First-principles data

Mg2Y3Sn in P-3m1, +2.4% biaxial strain in the (0001) plane, other dimensions held; MGGAC; theoretical band gap: 0.0 eV
ordered BaS0.2Se0.8 in Immm, No. 71; SevenNet-0 (machine-learned potential); volume: 36 Å³ per atom
Ba2AlO3Br in P4/nmm; DD-RSH-CAM; theoretical band gap: 5.9 eV
ordered Cs0.75Rb0.25I in Im-3m, No. 229; PBEsol; hole mass (harmonic mean over directions): 1.017 m_e; shear modulus (Hill average): 7.91 GPa; Young's modulus (Hill average): 19.72 GPa; elastic constant C11: 25.84 GPa; elastic constant C12: 6.56 GPa
L12 Pt3Sn in Pm-3m, No. 221, +5.4% shear, axes [110] and [001]; r2SCAN; density of states within about 0.2 eV of the Fermi level: 0.295 states/eV per atom; mean Fermi velocity: 3.121 10⁵ m/s; energy relative to the unstrained cell: 10.95 meV/atom; shear stress: 4.098 GPa
YSc6InN8 in C2/m, No. 12, +3% (001) biaxial strain, out-of-plane dimension fixed; PBEsol; theoretical band gap: 0.4 eV
RuNiAl2 in P4/mmm; PBEsol; density of states within about 0.2 eV of the Fermi level: 0.356 states/eV per atom; mean Fermi velocity: 5.265 10⁵ m/s; shear modulus (Hill average): 108.8 GPa; Young's modulus (Hill average): 274.7 GPa; elastic constant C11: 303.2 GPa; elastic constant C12: 140.8 GPa
Sc2Fe7 in C2/m, No. 12; PBEsol (remark: doubtful); density of states within about 0.2 eV of the Fermi level: 0.822 states/eV per atom
UPtSn in P-62m, No. 189, uniaxial ε_[1-100] = +1.5%, ε_⊥ = 0; LDA; theoretical band gap: 0.0 eV
CsTl2TaSe4 in I-42m, No. 121; DD-r2SCANH; theoretical band gap: 3.4 eV
C8H9NSe in P-1, No. 2, -0.75% isotropic strain within the (001) plane; HSE06+D3(BJ); theoretical smallest direct gap: 2.969 eV
Ge3Se in Cmcm, No. 63; PBEsol; formation energy: 0.1 eV per atom
Pd2Ni in I4/mmm, spins alternating (110) planes; r2SCAN; density of states within about 0.4 eV of the Fermi level: 1.133 states/eV per atom; largest spin moment on one atom: 1.023 μB; energy relative to the ferromagnetic start: 96.36 meV per Ni atom
51R-silicon carbide, uniaxial ε_[0001] = +3.6%, ε_⊥ = 0; Tersoff (force field); energy relative to the unstrained cell: 21.81 meV/atom; uniaxial stress, positive in tension: 18.68 GPa
Ni3Sn-type Ni3In; HSEsol; density of states within about 0.2 eV of the Fermi level: 0.380 states/eV per atom; spin polarisation near the Fermi level: -29.32 %; largest spin moment on one atom: 0.628 μB
CsKNaYCl6 in F-43m, No. 216; r2SCAN; density: 2.734 g/cm³; mean distance to the nearest neighbour: 2.856 Å; lattice constant a: 10.64 Å; mean distance from the K site to its 12 nearest neighbours: 3.764 Å